Calculated properties

Calculations on the (100) surface plane of Nb2W6Mo3 in C2/m, No. 12 (d_slab = 14.2 Å) with BEEF-vdW (remark: doubtful: it includes the strain energy of another functional's geometry) yield a surface energy of 3.55 J/m2. Calculations on a neutral vacancy on the Nb sublattice in ScNb2Si2 in P4/mbm, No. 127 (30-site supercell, all Δμ = 0 relative to the elemental phases) with r²SCAN+D3(BJ)+SOC yield a formation energy of 4.00 eV. Calculations on Mg4BiSbP2O12 in Amm2 with MACE-MPA-0 (machine-learned potential) yield a transverse speed of sound in a polycrystal of 2.923 km/s and an elastic Debye temperature of 416.9 K. With DFT-r2SCAN, we obtain for the (11-20) surface of CaLa2P in R-3m (6.0 Å film) a mean distance to the nearest neighbour of 3.045 Å, a distance between the film's outermost nuclei of 4.226 Å and a shortest distance between two atoms of 2.791 Å. With DFT-r2SCAN, we obtain for a neutral vacancy on the Ru sublattice in LaRu2Ga3 in P6/mmm, No. 191 (36-atom supercell) a mean outward shift of the defect site's first shell of neighbours of 0.004 Å and a largest shift of a host atom of 0.148 Å. Calculations on Y5Ge3C in P63/mcm with DFT-PBEsol yield a density of states within about 0.4 eV of the Fermi level of 0.574 states/eV per atom. With PET-MAD-S 1.6 (machine-learned potential), we obtain for a neutral vacancy on the Ag sublattice in Mg2LaAg in F-43m, No. 216 (64-site supercell, all Δμ = 0 relative to the elemental phases) a formation energy of 1.06 eV. Calculations on the (100) surface plane of Al5P3Sb2 in Imm2, No. 44 (d_slab = 6.1 Å) with DFT-PBEsol yield a surface energy of 0.82 J/m2. With DFT-HSE06, we obtain for As replacing P in BaV2P2 in I4/mmm, No. 139 (substitution level 1/10) (remark: doubtful: it includes the strain energy of another functional's geometry) a substitution energy of 0.43 eV. Calculations on the (10-10) surface plane of Pt2Si3 in P63/mmc, No. 194 (d_slab = 13.5 Å) with DFT-r2SCAN yield a work function of 4.99 eV. Calculations on Zr5MoRh4 in P4/mmm, No. 123 with DFT-HSE06 (remark: doubtful: it includes the strain energy of another functional's geometry) yield a formation energy of -0.77 eV/atom. Calculations on a neutral vacancy on the Te sublattice (site 1 of 2) in Sc6Ge2PTe3 in C2/m, No. 12 (36-site supercell, all Δμ = 0 relative to the elemental phases) with r²SCAN+SOC (remark: doubtful: it includes the strain energy of another functional's geometry) yield a formation energy of 3.78 eV. With MACE-MPA-0 (machine-learned potential), we obtain for In3Ga4P2As5 in Cm, No. 8 a bulk modulus of 61 GPa. With DFT (LDA), we obtain for a neutral Ti vacancy (16-fold site) in Ti7Al6 in R-3m (52-atom cell) a density of states within about 0.4 eV of the Fermi level of 0.868 states/eV per atom. Calculations on the (010) surface plane of MgBe2Se3 in Cc, No. 9 (d_slab = 11.5 Å) with DFT-PBEsol yield an ionization energy of 5.84 eV. Calculations on TaWMo2 in P4/mmm, No. 123 with r²SCAN+D3(BJ)-ATM yield a density of states within about 0.4 eV of the Fermi level of 0.445 states/eV per atom.